Relaxed structures from a DFT study of the etch step (*Ge)3GeCl + Cl(g) → (*Ge)2GeCl2 + *Ge• (Cl• breaking the Ge-Ge back bond) on Ge(111), with one H on each top Ge atom

They can include metastable forms and reference structures, such as a clean host or a free molecule. Learned potentials proposed many of the starting structures, and made any amorphous part.

A slab (Cl2Ge54H17), relaxed in r2SCAN+rVV10 with the first 27 atoms held:
73
Lattice="11.9997 0 0 -5.9999 10.3921 0 0 0 25" pbc="T T F"
H 0 0 6
H 4 0 6
H 8 0 6
H -2 3.464 6
H 2 3.464 6
H 6 3.464 6
H -4 6.928 6
H 0 6.928 6
H 4 6.928 6
Ge 0 0 7.541
Ge 4 0 7.541
Ge 8 0 7.541
Ge -2 3.464 7.541
Ge 2 3.464 7.541
Ge 6 3.464 7.541
Ge -4 6.928 7.541
Ge 0 6.928 7.541
Ge 4 6.928 7.541
Ge 0 2.309 8.358
Ge 4 2.309 8.358
Ge 8 2.309 8.358
Ge -2 5.773 8.358
Ge 2 5.773 8.358
Ge 6 5.773 8.358
Ge -4 9.237 8.358
Ge 0 9.237 8.358
Ge 4 9.237 8.358
Ge -0.008 2.317 10.79
Ge 4.006 2.323 10.797
Ge 8.002 2.311 10.791
Ge -1.994 5.764 10.791
Ge 2.006 5.775 10.81
Ge 6.001 5.781 10.79
Ge -3.997 9.233 10.768
Ge 0.025 9.23 10.799
Ge 4.008 9.232 10.793
Ge 1.991 1.151 11.571
Ge 5.993 1.157 11.617
Ge 9.99 1.153 11.621
Ge 0.001 4.624 11.649
Ge 7.99 4.624 11.623
Ge -2.008 8.09 11.578
Ge 5.997 8.087 11.631
Ge 4.003 4.642 11.677
Ge 2.021 8.08 11.682
Ge 1.977 1.123 13.975
Ge 5.985 1.146 14.049
Ge -2.032 8.071 13.988
Ge 10.002 1.15 14.057
Ge 0.01 4.62 14.096
Ge 4.004 4.598 14.144
Ge 8.003 4.629 14.059
Ge 5.888 8.013 14.06
Ge 1.975 8.093 14.152
Ge 9.992 3.464 14.841
Ge 7.947 6.959 14.811
Ge -2.041 10.377 14.792
Ge 5.986 10.351 14.812
Ge 7.981 0.029 14.864
Ge 1.976 3.398 14.869
Ge 6.013 3.45 14.863
Ge -0.076 6.945 14.867
Ge 3.811 6.852 15.247
H 0.045 0.055 16.342
H -3.961 6.953 16.344
H -2.061 10.373 16.331
H 7.975 0.076 16.401
H 1.935 3.166 16.381
H 6.047 3.417 16.4
H 9.976 3.453 16.381
H -0.273 7.006 16.383
Cl 2.353 5.926 16.835
Cl 4.949 7.623 17.024

A slab (Cl2Ge54H17), relaxed in r2SCAN+rVV10 with the first 27 atoms held:
73
Lattice="11.9997 0 0 -5.9999 10.3921 0 0 0 25" pbc="T T F"
H 0 0 6
H 4 0 6
H 8 0 6
H -2 3.464 6
H 2 3.464 6
H 6 3.464 6
H -4 6.928 6
H 0 6.928 6
H 4 6.928 6
Ge 0 0 7.541
Ge 4 0 7.541
Ge 8 0 7.541
Ge -2 3.464 7.541
Ge 2 3.464 7.541
Ge 6 3.464 7.541
Ge -4 6.928 7.541
Ge 0 6.928 7.541
Ge 4 6.928 7.541
Ge 0 2.309 8.358
Ge 4 2.309 8.358
Ge 8 2.309 8.358
Ge -2 5.773 8.358
Ge 2 5.773 8.358
Ge 6 5.773 8.358
Ge -4 9.237 8.358
Ge 0 9.237 8.358
Ge 4 9.237 8.358
Ge 4.009 2.298 10.789
Ge 8.02 2.304 10.791
Ge 0.015 2.428 10.797
Ge -1.873 5.701 10.796
Ge 1.904 5.701 10.796
Ge 6.015 5.757 10.789
Ge -3.974 9.238 10.789
Ge 0.01 9.227 10.788
Ge 4.008 9.235 10.79
Ge 1.966 1.177 11.593
Ge 6.003 1.155 11.62
Ge 10.036 1.176 11.595
Ge 3.966 4.634 11.579
Ge 8.04 4.64 11.591
Ge -1.997 8.038 11.593
Ge 1.996 8.044 11.584
Ge 6.006 8.082 11.603
Ge 0 4.619 12.024
Ge 2.004 1.162 14.025
Ge 10.026 1.16 14.027
Ge 4 4.587 14.011
Ge 8.035 4.613 14.021
Ge -1.975 8.058 14.025
Ge 1.986 8.074 14.017
Ge 6.043 8.089 14.042
Ge 6.017 1.146 14.054
Ge 4.006 6.921 14.746
Ge 0.01 0.006 14.839
Ge 6.017 3.477 14.809
Ge -3.978 6.916 14.839
Ge -2.006 10.378 14.805
Ge 2.028 10.384 14.813
Ge 2.129 3.389 15.028
Ge 9.894 3.391 15.016
Ge 0.009 7.057 15.027
Ge 0.017 4.609 15.294
H 6.008 3.491 16.347
H -2.018 10.371 16.345
H 0.015 0.009 16.377
H -3.973 6.915 16.377
H 2.035 10.371 16.352
H 2.585 3.131 16.476
H 9.447 3.14 16.47
H 0.005 7.573 16.479
Cl 3.988 6.904 16.934
Cl -0.001 4.607 17.543

A slab (Cl2Ge54H17, net moment 1 μB), relaxed in r2SCAN+rVV10 with the first 27 atoms held:
73
Lattice="11.9997 0 0 -5.9999 10.3921 0 0 0 25" pbc="T T F"
H 0 0 6
H 4 0 6
H 8 0 6
H -2 3.464 6
H 2 3.464 6
H 6 3.464 6
H -4 6.928 6
H 0 6.928 6
H 4 6.928 6
Ge 0 0 7.541
Ge 4 0 7.541
Ge 8 0 7.541
Ge -2 3.464 7.541
Ge 2 3.464 7.541
Ge 6 3.464 7.541
Ge -4 6.928 7.541
Ge 0 6.928 7.541
Ge 4 6.928 7.541
Ge 0 2.309 8.358
Ge 4 2.309 8.358
Ge 8 2.309 8.358
Ge -2 5.773 8.358
Ge 2 5.773 8.358
Ge 6 5.773 8.358
Ge -4 9.237 8.358
Ge 0 9.237 8.358
Ge 4 9.237 8.358
Ge 0.002 2.308 10.794
Ge 3.993 2.327 10.806
Ge 8.009 2.314 10.791
Ge -2 5.763 10.792
Ge 2.001 5.767 10.794
Ge 6.005 5.77 10.813
Ge -4.019 9.234 10.806
Ge -0.009 9.242 10.766
Ge 4.006 9.24 10.794
Ge 2.001 1.154 11.618
Ge 6.003 1.15 11.56
Ge 10.006 1.154 11.616
Ge 0.004 4.614 11.617
Ge 8.005 4.616 11.638
Ge -1.995 8.082 11.56
Ge 2.004 8.08 11.567
Ge 4.003 4.643 11.671
Ge 5.98 8.068 11.671
Ge 6.02 1.115 13.969
Ge -1.955 8.085 13.969
Ge 1.998 8.084 13.992
Ge 2.018 1.144 14.057
Ge 10.004 1.156 14.056
Ge 4.003 4.549 14.147
Ge 0.001 4.615 14.056
Ge 8.003 4.617 14.085
Ge 6.062 8.115 14.147
Ge 6.042 3.369 14.843
Ge -1.992 3.46 14.848
Ge -3.896 6.939 14.843
Ge 0.023 6.93 14.806
Ge -1.964 10.371 14.796
Ge 2.01 10.371 14.807
Ge 0.01 0.037 14.882
Ge 1.973 3.437 14.882
Ge 4.446 6.67 15.346
H 7.946 0.015 16.341
H -0.04 6.968 16.34
H -1.931 10.352 16.336
H 0.017 0.069 16.42
H 6.069 3.177 16.362
H 1.949 3.415 16.42
H -1.976 3.451 16.388
H -3.717 7.012 16.362
Cl 3.016 7.496 16.822
Cl 5.747 5.919 17.003

A slab (Cl2Ge54H17, net moment 1 μB), relaxed in r2SCAN+rVV10 with the first 27 atoms held:
73
Lattice="11.9997 0 0 -5.9999 10.3921 0 0 0 25" pbc="T T F"
H 0 0 6
H 4 0 6
H 8 0 6
H -2 3.464 6
H 2 3.464 6
H 6 3.464 6
H -4 6.928 6
H 0 6.928 6
H 4 6.928 6
Ge 0 0 7.541
Ge 4 0 7.541
Ge 8 0 7.541
Ge -2 3.464 7.541
Ge 2 3.464 7.541
Ge 6 3.464 7.541
Ge -4 6.928 7.541
Ge 0 6.928 7.541
Ge 4 6.928 7.541
Ge 0 2.309 8.358
Ge 4 2.309 8.358
Ge 8 2.309 8.358
Ge -2 5.773 8.358
Ge 2 5.773 8.358
Ge 6 5.773 8.358
Ge -4 9.237 8.358
Ge 0 9.237 8.358
Ge 4 9.237 8.358
Ge 4 2.147 10.699
Ge -0.008 2.344 10.796
Ge 8.014 2.344 10.795
Ge -1.997 5.808 10.799
Ge 2.024 5.8 10.814
Ge 5.981 5.793 10.814
Ge -4.043 9.21 10.815
Ge 0.044 9.216 10.814
Ge 4.001 9.258 10.834
Ge 4.003 4.425 11.369
Ge 1.973 1.14 11.573
Ge 6.032 1.147 11.574
Ge 10.005 1.188 11.637
Ge 0.015 4.662 11.607
Ge 7.996 4.661 11.609
Ge -1.997 8.121 11.616
Ge 2.035 8.117 11.776
Ge 5.965 8.108 11.777
Cl 3.978 6.358 13.549
Ge 4.01 4.163 13.77
Ge 2.027 1.248 13.991
Ge 5.979 1.258 13.993
Ge 0.02 4.769 14.049
Ge 8.003 4.764 14.05
Ge 10.006 1.31 14.081
Ge -1.993 8.165 14.057
Ge 2.001 8.341 14.325
Ge 6.011 8.324 14.322
Ge 4.006 0.094 14.816
Ge 1.96 3.517 14.83
Ge 6.058 3.527 14.832
Ge -1.986 3.625 14.844
Ge 0.053 0.27 14.916
Ge 7.954 0.285 14.917
Ge -3.99 7.055 14.919
Ge 0.009 7.061 14.919
Ge 4.003 7.792 15.809
H 4.008 0.123 16.356
H 0.162 0.453 16.434
H 7.852 0.469 16.435
H 2.103 3.505 16.361
H 5.917 3.511 16.363
H -1.986 3.609 16.384
H -3.861 6.945 16.45
H -0.119 6.947 16.45
Cl 4.007 9.236 17.532
